DFT results

Li8ReO6 (space group R-3) by r2SCAN meta-GGA → net moment 0.00 μB/atom
PaHSeI (space group No. 160) by HSE06 hybrid DFT → sizes of the largest moments within atomic spheres (Pa) 0.79 μB
Ca2TiRh5Si2 (space group No. 127) by r2SCAN meta-GGA → states at the Fermi level 0.30 per eV per atom
Ca4PdAgAu2 (space group No. 166) by r2SCAN meta-GGA → interband ε2 (0.5 eV) 18, interband ε2 (0.75 eV) 5.5, interband ε2 (1 eV) 4.8, interband ε2 (1.25 eV) 7.2, interband ε2 (1.5 eV) 12, interband ε2 (2 eV) 10